Formula, Space group, System, Method, Remark, Result
UBiTe, P4/nmm, "(100) surface, 6.5 Å film", PBEsol+D4, -, net magnetic moment 0.78 μB/atom
NiC₄N₂H₈O₄, C2/m, "Cl replacing O, 1 of 8 replaced", PBEsol+DMFT, -, largest lasting moment of a d shell in the paramagnet 1.850 μB; largest instantaneous moment of a d shell 1.893 μB
VMoGe₄, Cmme, -, BEEF-vdW, -, formation energy -0.09 eV/atom
InAlS₃, Cmc2₁, "isolated sheet, number of layers: 1", TM, -, electron affinity 4.32 eV
Co₁₁Pb₄Si, Pm-3m, -, DFT (LDA), -, density of states within about 0.4 eV of the Fermi level 1.357 states/eV per atom; spin polarisation near the Fermi level -61.64 %; elastic constant C11 178.3 GPa; elastic constant C12 187.4 GPa; elastic constant C44 31.39 GPa; highest zone-centre vibration of the computed cell 273.9 cm⁻¹
Bi2Se3O10, C2/c, -, HISS, -, theoretical widest gap near the Fermi level 5.795 eV; theoretical gap between filled and empty levels 5.795 eV
Rb₂Li₂ZnCdSe₄, C222, -, DFT (r2SCAN), -, hole mass (harmonic mean over directions) 0.789 m_e; shear modulus (Hill average) 15.63 GPa; Young's modulus (Hill average) 39.20 GPa; highest zone-centre vibration of the computed cell 373.6 cm⁻¹; Poisson's ratio (Hill average) 0.254; longitudinal speed of sound in a polycrystal 3.290 km/s
Rh₂Pt₄In₅Sn₃, Pm, -, DFT (r2SCAN), -, density 10.91 g/cm³; mean distance to the nearest neighbour 2.690 Å; lattice constant c 9.940 Å; β of the conventional cell 104.1 °; mean distance from Sn to its 6 nearest neighbours 2.809 Å; mean distance from In to its 6 nearest neighbours 2.811 Å
NaSrVF6, P312, "neutral F vacancy, 27-atom cell", hybrid DFT (HSE06), doubtful, theoretical widest gap near the Fermi level 3.240 eV
Ti₃Si₅C₈, Pm, "P replacing C (site 3 of 8), 1 of 16 replaced", DFT-PBEsol, doubtful, substitution energy 1.02 eV
TaW₃Se₇Te, P3m1, -, r²SCAN+D3(BJ), -, lattice constant a 3.357 Å; lattice constant c 26.37 Å
ScAl₂Si, I-4m2, -, DFT-PBEsol, -, formation energy -0.45 eV/atom
MnCo₄(110), I4/m, film 7.7 angstroms in thickness, r²SCAN+rVV10, -, work function 4.60 eV
W₂Mo₂S₇Te, Pm, "Fe replacing Mo (next to 5 S and 1 Te), 1 of 4 replaced", rVV10, -, theoretical gap between filled and empty levels 0.000 eV
Nb₂TiVS₆O₂, C2/m, -, DFT-PBEsol, -, formation energy -1.34 eV/atom
BeZn₂Se₂Te(11-20), P3m1, film 6.0 angstroms in thickness, hybrid DFT (HSE06), -, theoretical smallest direct gap 2.921 eV